DFT results

Q: What does r²SCAN+rVV10 give for TlYSiS4 [P21/m]?
A: The electron density of states mass is 1.6 m_e, the effective density of conduction states at 300 K is 5e+19 per cm³, the distance to the next conduction band is 0.22 eV, the hole mass is 1.3 m_e, the hole density of states mass is 1.8 m_e and the effective density of valence states at 300 K is 5.9e+19 per cm³.

Task: estimate the r²SCAN+rVV10 result for K3NaPa2Te6 [C2/m].
Answer: electron density of states mass 14 m_e, effective density of conduction states at 300 K 1.3e+21 per cm³, distance to the next conduction band of its spin 0.00 eV, hole density of states mass 29 m_e, effective density of valence states at 300 K 3.9e+21 per cm³ and distance to the next valence band of its spin 1.17 eV

Q: What does r²SCAN+rVV10 give for RbSrZnCl5 [C2/c]?
A: The electron density of states mass is 0.47 m_e, the effective density of conduction states at 300 K is 8.1e+18 per cm³, the distance to the next conduction band is 1.03 eV, the hole mass is 7.7 m_e, the hole density of states mass is 6.3 m_e and the effective density of valence states at 300 K is 4e+20 per cm³.

Q: What does r²SCAN+rVV10 give for NaICl2 [R-3m]?
A: The electron density of states mass is 0.84 m_e, the effective density of conduction states at 300 K is 1.9e+19 per cm³, the distance to the next conduction band is 3.24 eV, the hole mass is 2.0 m_e, the hole density of states mass is 3.5 m_e and the effective density of valence states at 300 K is 1.6e+20 per cm³.

Q: What does DFT (r2SCAN) give for CsAgAc2F8 [P2/m]?
A: The electron density of states mass is 0.72 m_e, the effective density of conduction states at 300 K is 1.5e+19 per cm³, the distance to the next conduction band is 2.24 eV, the hole mass is 26 m_e, the hole density of states mass is 14 m_e and the effective density of valence states at 300 K is 1.4e+21 per cm³.

Task: estimate the DFT (r2SCAN) result for SrSiN2 [P21/c].
Answer: electron density of states mass 0.46 m_e, effective density of conduction states at 300 K 7.9e+18 per cm³, distance to the next conduction band 0.49 eV, hole mass 1.2 m_e, hole density of states mass 1.7 m_e and effective density of valence states at 300 K 5.5e+19 per cm³

Task: estimate the DFT (r2SCAN) result for KCaLaH6 [P-6].
Answer: electron density of states mass 4.3 m_e, effective density of conduction states at 300 K 2.2e+20 per cm³, distance to the next conduction band 0.20 eV, hole mass 1.7 m_e, hole density of states mass 3.6 m_e and effective density of valence states at 300 K 1.7e+20 per cm³

Task: estimate the DFT (r2SCAN) result for Ca2ZnSnO5 [Cmc21].
Answer: electron density of states mass 0.33 m_e, effective density of conduction states at 300 K 4.8e+18 per cm³, distance to the next conduction band 1.26 eV, hole mass 3.4 m_e, hole density of states mass 5.1 m_e and effective density of valence states at 300 K 2.9e+20 per cm³

Q: What does DFT (r2SCAN) give for Na4Sr3P4 [Immm]?
A: The electron density of states mass is 1.5 m_e, the effective density of conduction states at 300 K is 4.6e+19 per cm³, the distance to the next conduction band is 1.14 eV, the hole mass is 0.60 m_e, the hole density of states mass is 0.77 m_e and the effective density of valence states at 300 K is 1.7e+19 per cm³.

Q: What does r²SCAN+rVV10 give for CsHoCoSe3 [Cmcm]?
A: The electron density of states mass is 6.3 m_e, the effective density of conduction states at 300 K is 3.9e+20 per cm³, the distance to the next conduction band of its spin is 0.00 eV, the hole mass is 0.94 m_e, the hole density of states mass is 2.4 m_e and the effective density of valence states at 300 K is 9.2e+19 per cm³.

Q: What does r²SCAN+rVV10 give for C44H26 [P-1]?
A: The electron density of states mass is 2.9 m_e, the effective density of conduction states at 300 K is 1.3e+20 per cm³, the distance to the next conduction band is 0.36 eV, the hole mass is 1.2 m_e, the hole density of states mass is 1.8 m_e and the effective density of valence states at 300 K is 6.2e+19 per cm³.

Task: estimate the DFT (r2SCAN) result for Na2Zn(OH)4 [P21/c].
Answer: electron density of states mass 0.45 m_e, effective density of conduction states at 300 K 7.6e+18 per cm³, distance to the next conduction band 2.05 eV, hole mass 11 m_e, hole density of states mass 16 m_e and effective density of valence states at 300 K 1.6e+21 per cm³